Calculations on Cu₃Ni in Cmmm, No. 65 with r2SCAN+SOC yield an anisotropy constant K of 0.011 MJ/m³ and an E_MCA of 0.0030 meV per magnetic atom.
Calculations on La2Co2Ga in P4/mbm with r2SCAN+SOC yield an anisotropy constant K of 0.30 MJ/m³ and an E_MCA of 0.10 meV per magnetic atom.
With r2SCAN+SOC, we obtain for Co₂Fe₇Sc₃ in R-3m, No. 166 an anisotropy constant K of -0.22 MJ/m³ and an E_MCA of -0.026 meV per magnetic atom.
Calculations on NbCo2Cu in P4/mmm with r2SCAN+SOC yield an anisotropy constant K of 0.29 MJ/m³ and an E_MCA of 0.044 meV per magnetic atom.
With r2SCAN+SOC, we obtain for NiV₁₂ in R-3m, No. 166 an anisotropy constant K of -0.24 MJ/m³ and an E_MCA of -0.044 meV per magnetic atom.
Calculations on Mn₃Sc₃Ge₂Si in P-62m, No. 189 with r2SCAN+SOC yield an anisotropy constant K of 0.18 MJ/m³ and an E_MCA of 0.057 meV per magnetic atom.
Calculations on Pd4PtAg in Fddd with r2SCAN+SOC yield an anisotropy constant K of 5.17 MJ/m³, an E_MCA of 0.59 meV per magnetic atom, a μ₀H_a of 64 T, a dimensionless magnetic hardness (κ) of 12.50 and a theoretical maximum energy product of 8 kJ/m³.
Calculations on Al₂Mn in C2/c, No. 15 with r2SCAN+SOC yield an anisotropy constant K of 0.023 MJ/m³ and an E_MCA of 0.0060 meV per magnetic atom.